formula	space group	system	theory	quadrupole coupling eQVzz/h of ²⁷Al [MHz]	net spin on the atom (in its Voronoi cell) [electrons]
aluminum nitride (AlN)	-	Li–Ga defect pair (Li_Al–Ga_Al), charge +1, spin 3/2, about Cs symmetry, nucleus: Al with 4 N at 1.87 to 1.90 Å, 1.9 Å from the atom with the most spin, mean of 2 alike	DD-PBE0 on HSE06 geometries	3.90	-0.003
alpha-Al2O3	R-3c	La on Al's site next to La on Al's site, charge +1, spin 1/2, about C1 symmetry, nucleus: Al with 6 O at 1.85 to 1.99 Å, 1.87 Å from the atom with the most spin	DD-PBE0 on HSE06 geometries	2.47	-0.006